First-principles data

We ran one-shot HSE06 on r2SCAN+rVV10 orbitals and geometries on an isolated slab with 5 metal-atom layers built from bulk P42/nmc HfO2 in the (101) orientation (indexing cell: 3.6 × 3.6 × 5.2 Å, surface substitution: O → 2 F, count on each face: 4 per 45 Å² cell) (remark: not checked against measurements; it may have no barrier to the lower form; only metastable; the k-mesh can miss a band edge) and found that its VBM depth below the mean vacuum level of the two faces is 9.12 eV and its electron affinity averaged over both surfaces is 3.04 eV.

When a polar o-phase (Pca21) ZrO2 (001) film with 6 layers of metal ions and vacuum on both sides (polar direction c, 1×2 lateral cell, positive face capped with 2 OH⁻ and negative face with 2 H⁺, 2 Gd atoms on the Zr sublattice and 1 vacant O site per 53 Å² cell, dopants confined to the outermost cation layer of the positive-polarity face) is calculated with one-shot HSE06 on r2SCAN+rVV10 orbitals and geometries (remark: not checked against measurements; includes a lasting rearrangement of the host; sensitive to the arrangement of H; the k-mesh can miss a band edge; 4f levels left out), the ionisation potential at the positive polar surface is 7.30 eV, the ionization energy (IE) at the face with negative polarization charge is 6.29 eV, the P+ surface electron affinity is 2.32 eV, the EA (negative polar face) is 1.30 eV and the calculated E_gap (counting any surface states) is 5.0 eV.

When a slab model of the monoclinic ZrO2 (001) surface (P21/c, free-standing, 6 cation layers) (2×1 cell, bare, 2 Nd_Zr + 1 V_O per 54 Å² cell, dopants in the second cation layer) is calculated with one-shot HSE06 on r2SCAN+rVV10 orbitals and geometries (remark: not checked against measurements; includes a lasting rearrangement of the host; the k-mesh can miss a band edge; 4f levels left out), the ionization energy of the surface near the dopants is 8.36 eV, the ionization energy at the surface far from the dopants is 8.87 eV, the electron affinity χ on the dopant side is 3.02 eV, the E_vac − E_CBM at the far surface is 3.53 eV and the calculated E_gap (counting any surface states) is 5.3 eV.

We ran r2SCAN+rVV10 on a polar o-phase (Pca21) ZrO2 (001) film with 6 layers of metal ions and vacuum on both sides (polar direction c, 1×2 lateral cell, positive face capped with 2 OH⁻ and negative face with 2 H⁺, 2 Ga atoms on the Zr sublattice and 1 vacant O site per 53 Å² cell, dopants confined to the outermost cation layer of the positive-polarity face) (remark: not checked against measurements; includes a lasting rearrangement of the host; sensitive to the arrangement of H; the k-mesh can miss a band edge) and found that its ionisation potential at the positive polar surface is 6.55 eV, its ionization energy (IE) at the face with negative polarization charge is 5.93 eV, its P+ surface electron affinity is 2.51 eV, its EA (negative polar face) is 1.89 eV and its calculated E_gap (counting any surface states) is 4.0 eV.

When a cubic ZnO (100) slab model (rock salt, Fm-3m, 8 cation layers, no substrate) (2×2 lateral supercell (A = 36 Å²), top and bottom surfaces each carrying 2 H2O) is calculated with one-shot HSE06 on r2SCAN+rVV10 orbitals and geometries (remark: not checked against measurements; sensitive to the arrangement of H; the k-mesh can miss a band edge), the VBM depth below the mean vacuum level of the two faces is 6.20 eV, the electron affinity averaged over both surfaces is 3.33 eV and the calculated E_gap (counting any surface states) is 2.9 eV.

We ran r2SCAN+rVV10 on a slab model of the monoclinic HfO2 (111) surface (P21/c, free-standing, 6 cation layers) (clean surfaces, 1 substitutional Si for Hf in a 49 Å² lateral cell, dopants at the film centre) (remark: not checked against measurements; the k-mesh can miss a band edge) and found that its IE (higher-E_vac face) is 7.16 eV, its ionization energy (IE) on the side with the lower vacuum energy is 6.87 eV, its EA (higher-vacuum-level surface) is 2.77 eV, its χ (surface with lower E_vac) is 2.48 eV and its calculated E_gap (counting any surface states) is 4.4 eV.

We ran r2SCAN+rVV10 on an unsupported (001) nanosheet comprising 6 cationic layers of antipolar Pbca-Hf0.5Zr0.5O2 (indexed on a 10.0 × 5.2 × 5.1 Å cell, Hf and Zr in alternate planes, bare, doped with 2 N for O and 1 O vacancy per 53 Å² cell, dopants in the second cation layer) (remark: not checked against measurements; includes a lasting rearrangement of the host; includes a move of the O vacancy to the surface; the k-mesh can miss a band edge) and found that its ionization energy of the surface near the dopants is 7.40 eV, its ionization energy at the surface far from the dopants is 6.82 eV, its electron affinity χ on the dopant side is 3.70 eV, its E_vac − E_CBM at the far surface is 3.11 eV and its calculated E_gap (counting any surface states) is 3.7 eV.

We ran one-shot HSE06 on r2SCAN+rVV10 orbitals and geometries on a free-standing (001) film of 6 cation layers cut from monoclinic (P21/c) Hf0.5Zr0.5O2 (Hf and Zr in alternate planes, 2×1 cell, bare, doped with 2 Y for Hf and 1 O vacancy per 53 Å² cell, dopants in the middle layers) (remark: not checked against measurements; the k-mesh can miss a band edge) and found that its ionisation energy at the face with the higher vacuum level before doping is 8.73 eV, its IE at the face with the lower vacuum level in the undoped film is 8.11 eV, its electron affinity at the face with the higher vacuum level before doping is 3.53 eV, its EA of the face with the lower vacuum level before doping is 2.91 eV and its calculated E_gap (counting any surface states) is 5.2 eV.

When a polar o-phase (Pca21) ZrO2 (111) film with 6 layers of metal ions and vacuum on both sides (P ∥ c, 1 OH⁻ (positive face) and 1 H⁺ (negative face) per 46 Å² cell, with 2 Al in place of Zr and 1 missing O, dopants in the midplane layers) is calculated with one-shot HSE06 on r2SCAN+rVV10 orbitals and geometries (remark: not checked against measurements; sensitive to the arrangement of H; the k-mesh can miss a band edge), the ionisation potential at the positive polar surface is 7.29 eV, the ionization energy (IE) at the face with negative polarization charge is 6.57 eV, the P+ surface electron affinity is 2.06 eV, the EA (negative polar face) is 1.34 eV and the calculated E_gap (counting any surface states) is 5.2 eV.

We ran one-shot HSE06 on r2SCAN+rVV10 orbitals and geometries on a free-standing 6-cation-layer film of hexagonal P-3m1 La2O3 with (0001) faces (indexed on a 3.9 × 3.9 × 6.1 Å cell, 2×2 cell, bare, doped with 1 Hf for La and 1 N for O per 53 Å² cell, dopants in the outermost cation layer) (remark: not checked against measurements; includes a lasting rearrangement of the host; the k-mesh can miss a band edge) and found that its ionization energy of the surface near the dopants is 5.15 eV, its ionization energy at the surface far from the dopants is 5.60 eV, its electron affinity χ on the dopant side is 1.12 eV, its E_vac − E_CBM at the far surface is 1.57 eV and its calculated E_gap (counting any surface states) is 4.0 eV.

When a polar o-phase (Pca21) ZrO2 (100) film with 6 layers of metal ions and vacuum on both sides (P ∥ c, bare 1×2 slab cell, 2 Sc-for-Zr substitution(s) and 1 O vacancy per 51 Å², dopants mid-film) is calculated with one-shot HSE06 on r2SCAN+rVV10 orbitals and geometries (remark: not checked against measurements; the k-mesh can miss a band edge), the IE (higher-E_vac face) is 8.36 eV, the ionization energy (IE) on the side with the lower vacuum energy is 8.15 eV, the EA (higher-vacuum-level surface) is 3.31 eV, the χ (surface with lower E_vac) is 3.11 eV and the calculated E_gap (counting any surface states) is 5.0 eV.

When an unsupported (001) nanosheet comprising 6 cationic layers of antipolar Pbca-ZrO2 (Miller indices referred to the 10.1 × 5.3 × 5.1 Å cell, unpassivated, 1 Ti_Zr per 53 Å² surface cell, dopants in the second cation layer) is calculated with r2SCAN+rVV10 (remark: not checked against measurements; includes a lasting rearrangement of the host; the k-mesh can miss a band edge), the ionization energy of the surface near the dopants is 7.34 eV, the ionization energy at the surface far from the dopants is 6.63 eV, the electron affinity χ on the dopant side is 4.22 eV, the E_vac − E_CBM at the far surface is 3.51 eV and the calculated E_gap (counting any surface states) is 3.1 eV.